Calculated properties

The Vac_Ta⁰ defect in TaNb2N3 [P-6m2] (24-atom cell) was studied in PBEsol, where its mean outward shift of the defect site's first shell of neighbours equals 0.084 Å and its largest shift of a host atom equals 0.111 Å.

A neutral Al vacancy (site 1 of 3) in GaAl3O6 [R3] (40-atom cell) was studied in r2SCAN, where its mean outward shift of the defect site's first shell of neighbours equals 0.174 Å and its largest shift of a host atom equals 0.372 Å.

The Vac_Ge⁰ defect in PbGe [F-43m] (32-atom cell) was studied in PBEsol, where its mean outward shift of the defect site's first shell of neighbours equals -0.483 Å and its largest shift of a host atom equals 0.483 Å.

Within PBE, the Vac_Zr⁰ defect in ZrTa2C3 [Pmmn] (24-atom cell) is found to have a mean outward shift of the defect site's first shell of neighbours of 0.056 Å and a largest shift of a host atom of 0.132 Å.

The Vac_O⁰ defect (next to 2 Zr) in Pb2ZrTiO6 [Pmm2] (30-atom cell) was studied in PBE, where its mean outward shift of the defect site's first shell of neighbours equals 0.028 Å and its largest shift of a host atom equals 0.156 Å.

Within PBE, a neutral Si vacancy in TiSiO4 [F-43m] (24-atom cell) is found to have a mean outward shift of the defect site's first shell of neighbours of -0.028 Å and a largest shift of a host atom of 0.028 Å.

A neutral O vacancy in alpha-cristobalite SiO2 [P41212] (24-atom cell) was studied in PBE, where its mean outward shift of the defect site's first shell of neighbours equals -0.293 Å.

The Vac_Y⁰ defect (site 2 of 3) in LaY3O6 [P3m1] (30-atom cell) was studied in r2SCAN, where its mean outward shift of the defect site's first shell of neighbours equals 0.195 Å and its largest shift of a host atom equals 0.621 Å.

The Vac_Si⁰ defect (site 2 of 2) in kyanite (Al2SiO5) (32-atom cell) was studied in PBE, where its mean outward shift of the defect site's first shell of neighbours equals 0.203 Å and its largest shift of a host atom equals 0.345 Å.

Within PBEsol, a neutral Sb-on-Bi antisite in In2SbBi [R3m] (under +0.8% of biaxial strain in the (0001) plane ({111} on the underlying cubic axes), 28-atom cell) is found to have a mean outward shift of the defect site's first shell of neighbours of -0.059 Å and a largest shift of a host atom of 0.062 Å.

Within PBEsol, the Vac_H⁰ defect (1-fold site) in paraelectric CsH2PO4 (32-atom cell) is found to have a mean outward shift of the defect site's first shell of neighbours of 0.137 Å and a largest shift of a host atom of 0.226 Å.

The Vac_P⁰ defect in Ga4As3P [P-43m] (32-atom cell) was studied in PBEsol, where its mean outward shift of the defect site's first shell of neighbours equals -0.205 Å and its largest shift of a host atom equals 0.205 Å.